First-principles data

Task: estimate the r2SCAN result for an O atom (bonded to 2 In and 2 Ga; 3.70 Å from the defect) at an O vacancy (charge 0; the missing O was bonded to 3 Ga; nearest metals Ga at 1.7 Å, Ga at 1.9 Å, Ga at 2.4 Å, Ga at 2.8 Å and Zn at 3.3 Å) in amorphous phase of InGaZnO<sub>4</sub> (3 K/ps quench) (remark: not checked against measurements; a learned potential made the glass; with the core hole its sign may differ).
Answer: initial-state O 1s core-level binding energy shift relative to the O average in the defect-free film 0.74 eV and initial-state ΔBE(O 1s) vs. the same atom without the defect 0.02 eV

Q: What does rev-vdW-DF2 give for Si-terminated TiSi(210) (lattice constants b < c < a) with adsorbed SiBr<sub>2</sub>N(CH<sub>3</sub>)<sub>2</sub> (remark: some starts fell apart, so it may be short-lived)?
A: The q<sub>ads</sub> (Bader) is -0.70 e, the ΔWF on adsorption, 0.97 nm² per adsorbate is -0.30 eV and the largest harmonic frequency of the adsorbed species is 3036 cm^-1.

Q: What does r2SCAN-D4/SMD//B3LYP-D4 give for the aqueous cleavage of the Si-O bond of Si(OH)2-O in the ring Si(OH)2O(SiH2O)3 (a cluster model of SiO2) by H3PO4 (extra explicit waters: 3, etchant: 1 M, mechanism: associative) (remark: this method missed its lab check)?
A: The activation free energy at 25 °C (largest rise from the reactants or any earlier minimum) is 67.6 kJ/mol and the log10 of the pseudo-first-order Eyring rate constant per bond in s⁻¹ at 25 °C and 1 mol/L etchant is 0.9.

Task: estimate the transition-state theory on r2SCAN+rVV10 result for MoCl5 adsorbed on a full inhibitor layer of tris(dimethylamino)(methyl)silane (bound by SiMe(NMe2)3 + H* → SiC5H15N2* + C2H7N; 1.4 per nm²), less one molecule per cell, on amorphous SiO<sub>2</sub> with 4.1×10¹⁴ OH/cm² (surface cell area 1.45 nm², p = 10 Pa) (remark: not checked against measurements; one patch of a glass that a learned potential made; the slab has a lower form; with estimated vibrations).
Answer: log10(θ) at adsorption-desorption equilibrium for the intact molecule, 400 °C, reactions ignored -4.7

Q: What does PBE0-D3(BJ)//ωB97X-D3(BJ) give for the gas-phase dissociative ionization e⁻ + CF3CHO → CF3CO + H⁺ + 2 e⁻ (parent molecule: trifluoroacetaldehyde)?
A: The thermochemical threshold E<sub>th</sub>(0 K) is 17.42 eV.

Q: What does HSE06 give for Al on Hf's site in monoclinic HfO2 in P21/c (net spin 2 μB at charge +1 and 1 μB at charge 0) (remark: the same atoms are lower as another defect; the host also self-traps holes; from an extrapolated curve; such barriers missed their lab check, and real ones can be far lower)?
A: The ΔE<sub>b</sub> for hole capture, q = 0 (classical, from potential energy curves along the configuration coordinate) is 0.07 eV and the nonradiative hole capture barrier in the Marcus approximation, charge state 0 before capture is 0.08 eV.

Q: What does scalar-relativistic LDA give for an isolated pair of neutral C and K atoms (lowest electronic state found, relative to the separate atoms) (remark: not checked against measurements)?
A: The interaction energy at a separation of 0.1 Å is 8549.9 eV, the interaction energy at a separation of 0.125 Å is 6015.2 eV, the interaction energy at a separation of 0.15 Å is 4454.8 eV, the interaction energy at a separation of 0.2 Å is 2673.3 eV, the interaction energy at a separation of 0.25 Å is 1706.4 eV and the interaction energy at a separation of 0.3 Å is 1134.9 eV.

Task: estimate the RPBE//rev-vdW-DF2 result for the conversion of adsorbed Al(C<sub>2</sub>H<sub>5</sub>)<sub>3</sub>Cl and adsorbed Ta(CH<sub>3</sub>)<sub>3</sub>Cl into adsorbed Ta(C<sub>2</sub>H<sub>5</sub>)(CH<sub>3</sub>)<sub>3</sub>Cl and adsorbed Al(C<sub>2</sub>H<sub>5</sub>)<sub>2</sub>Cl on Al-terminated Al<sub>3</sub>Ta(110) (remark: the barrier may be too low, as DFT didn't follow the whole path; a much lower path may exist; an earlier saddle may be higher).
Answer: activation barrier from reactants adsorbed at infinite separation 2.17 eV